First-principles data

* Rb3LuF6 [C2/m], Cl substituting for F (3-fold site), 1 in 18: DFT-PBEsol energy of substitution 1.8 eV
* Na<sub>2</sub>K<sub>2</sub>SSe [No. 99], neutral H at an interstitial site (H<sub>i</sub>), 24 atoms/cell: DFT (r2SCAN) maximum host-atom displacement 0.138 Å
* InScTe<sub>2</sub>, film, in (10-10) orientation,, thickness ≈ 11 Å, indices referred to the ordered cell, Au substituted for the outermost In: DFT-PBEsol (remark: doubtful: the cells may differ in a second way, such as a distortion that only some of them made, so their differences needn't come from the stated change) work function Φ 4.8 eV
* HfZrAsP [P63mc], Na substituting for Zr, 1 in 8: optB88-vdW (remark: doubtful: it includes the strain energy of another functional's geometry) energy of substitution 2.4 eV
* BeCd4Te5 [I-4], Zn substituting for Cd, 1 in 12: PET-OMat-S+D3(BJ) (machine-learned potential) energy of substitution 0.0 eV
* Fe<sub>4</sub>RuTi<sub>5</sub> [No. 123], Nb atom occupying a Ti lattice site (Nb<sub>Ti</sub>) (site 1 of 3), 1-in-20 replacement: DFT (r2SCAN) energy of substitution 0.9 eV
* Pt4Cu [I4/m], (101) surface, 9.8 Å film: DFT-PBEsol density of states N(E) averaged over approximately E<sub>F</sub> ± 0.2 eV 1.473 states/eV per atom
* Ni<sub>4</sub>PtCo [No. 65]: hybrid DFT (HSE06) (remark: doubtful: the cell isn't fully relaxed) density of states N(E) averaged over approximately E<sub>F</sub> ± 0.4 eV 0.311 states/eV per atom, spin polarisation of the electronic states near the Fermi level -33.60 %, maximum atom-resolved spin moment 2.319 μ_B
* AgNa<sub>4</sub>Cl<sub>5</sub> [No. 166], (11-20) surface plane, slab thickness = 5.9 Å: DFT (r2SCAN) (remark: doubtful: it includes the strain energy of another functional's geometry) surface energy per unit area 0.4 J/m²
* AlIrNbLi [No. 216], (110) surface plane, slab thickness = 4.3 Å: hybrid DFT (HSE06) calculated electronic band gap 0.0 eV
* 6H-RuBaO<sub>3</sub> [No. 194], Se atom occupying an O lattice site (Se<sub>O</sub>) (site 2 of 2), 1-in-18 replacement: DFT (r2SCAN) a-axis length 5.790 Å, unit-cell parameter c 14.28 Å, ⟨d⟩ from the doped site to its 2 NNs 2.371 Å, lattice volume change on a per-atom basis 5.253 %
* B<sub>2</sub>CS [No. 122], (110) surface plane, slab thickness = 7.3 Å: DFT (LDA) (remark: doubtful: it includes the strain energy of another functional's geometry) surface energy per unit area 2.1 J/m²
* In<sub>3</sub>AuPd<sub>12</sub> [No. 123], Zn atom occupying an In lattice site (Zn<sub>In</sub>) (site 2 of 2), 1-in-6 replacement: BEEF-vdW energy of substitution 0.5 eV
* Cu<sub>3</sub>Pd, film, in (100) orientation,, roughly 7 Å in thickness, outermost Cu sites occupied by Zn: DFT-PBEsol calculated electronic band gap 0.0 eV
* SnPd<sub>2</sub>Pt<sub>2</sub> [No. 12], (001) surface plane, slab thickness = 13.3 Å: r2SCAN+SOC density of states N(E) averaged over approximately E<sub>F</sub> ± 0.2 eV 0.674 states/eV per atom
* Ni<sub>5</sub>FeP [No. 123], Ru atom occupying a Fe lattice site (Ru<sub>Fe</sub>), 1-in-4 replacement: DFT (r2SCAN) energy of substitution 1.2 eV